First-principles data

| Crystal | Space group | System | Method | Remark | Result |
|---|---|---|---|---|---|
| tetragonal SrTiO3 | I4/mcm | Os on Ti's site, charge 0, spin 1, about C1 symmetry, nucleus: O with 1 Ti at 1.89 Å, 1 Os at 2.00 Å and 2 Sr at 2.69 to 2.70 Å, 2.0 Å from the atom with the most spin | r²SCAN on HSE06 geometries | some of the distortion may be the host's own; in a test radical the isotropic part was over 25% off the all-electron value | isotropic hyperfine parameter a for ¹⁷O -2.40 MHz; ¹⁷O dipolar hyperfine coupling T (A∥ = a_iso + 2T) -2.64 MHz |
| monoclinic hafnium dioxide | P21/c | technetium substituting for hafnium, charge -2, spin 1/2, about C1 symmetry, nucleus: O with 2 Hf at 2.00 to 2.03 Å and 1 Tc at 2.07 Å, 2.07 Å from the atom with the most spin | DD-PBE0 on HSE06 geometries | - | isotropic hyperfine parameter a for ¹⁷O 1.56 MHz; ¹⁷O dipolar hyperfine coupling T (A∥ = a_iso + 2T) -4.22 MHz; ¹⁷O quadrupolar coupling constant C_Q -1.79 MHz; atomic spin population (Voronoi partitioning) 0.029 electrons |